{"formula": "titanium monosilicide", "sg": "Pnma, orthorhombic", "case": "interstitial Pt (Ptᵢ) diffusion, b < c < a", "xc": "PBEsol on r2SCAN geometries", "remark": "not checked against measurements", "energy barrier for migration parallel to [010] [eV]": 1.79, "Em (3D) [eV]": 1.95, "solution energy at the highest saddle point, relative to bulk Pt [eV]": 4.71, "relative energy of the true interstitial configuration, referenced to the most stable configuration with the atom on a host site [eV]": 0.09, "Em for the direct interstitial mechanism, solute never residing on a host site [eV]": 1.70}